First-principles data

Hf-doped MgZnO2 (Pmc2₁), 6.25% Hf_Mg, 1.3×10²¹ cm⁻³, non-SOC calculation, ordered alloy host at its undoped r2SCAN lattice constants, periodic neutral impurity array | HSE06 on r²SCAN geometries (remark: not checked against measurements) | number of free electrons per dopant atom: 2 | theoretical bandgap of the undoped material: 3.844 eV
AlSb:Se (F-43m, [Se] = 1.1×10²¹ cm⁻³, 6.25% of the Sb sublattice), neutral dopant repeated periodically, cell clamped at the dopant-free r2SCAN+rVV10 lattice, SO coupling ignored | TASK on r²SCAN geometries (remark: not checked against measurements; one dopant per cell can't show mixed charge states) | number of free electrons per dopant atom: 1
In2O3 (Ia-3) with Br on 4.17% of the O sites (1.9×10²¹ cm⁻³), periodic array of neutral dopants, at the undoped r2SCAN lattice, no spin-orbit coupling | HSE06 on r²SCAN geometries (remark: not checked against measurements) | number of free electrons per dopant atom: 1 | theoretical bandgap of the undoped material: 2.587 eV
yttrium-doped c-SrTiO3 (Pm-3m) (Y on 6.25% of Sr sites, 1.0×10²¹ Y atoms per cm³), neutral dopants arranged periodically, fixed undoped r2SCAN cell, without spin-orbit interaction | DFT-r2SCAN (remark: not checked against measurements; forms that distort the whole host were lower) | number of free electrons per dopant atom: 1
β-Ga2O3:Ti (C2/m, [Ti] = 6.3×10²⁰ cm⁻³, on 1.67% of Ga sites), ordered array of neutral impurities, 6 nearest-neighbor O, pure host's r2SCAN lattice, spin-orbit coupling neglected | LAK on r²SCAN geometries (remark: not checked against measurements; one dopant per cell can't show mixed charge states; dopant states pin the Fermi level, so the carrier count is an estimate) | number of free electrons per dopant atom: 0.07
germanium-doped GaSb (F-43m) with a dopant concentration of 5.5×10²⁰ atoms/cm³ (3.12% of the gallium replaced), neutral dopant repeated periodically, cell clamped at the dopant-free r2SCAN+rVV10 lattice, SO coupling ignored | DFT-r2SCAN (remark: not checked against measurements) | number of free electrons per dopant atom: 1